Calculated properties

Mo(NMe2)4 adsorbed on bare monoclinic WO3(001), undissociated, 0.92 molecules/nm² by RPBE-D3//r²SCAN+rVV10 (remark: not checked against measurements; the gap nearly closes, so it's sensitive to the cell and method) => adsorption energy (negative if bound) -2.88 eV
the reaction Ti(CH3)2Cp2(g) + Si2H6(g) → TiSi2(s) + 2 CpH(g) + C2H4(g) + 3 H2(g) by r²SCAN+rVV10//rev-vdW-DF2 (remark: this method missed its lab check, putting depositions too far uphill) => electronic reaction energy 1.24 eV, reaction free energy with each gas at 1 bar (200 °C) -1.36 eV, reaction free energy with each gas at 1 bar (300 °C) -1.86 eV, reaction free energy with each gas at 1 bar (400 °C) -2.35 eV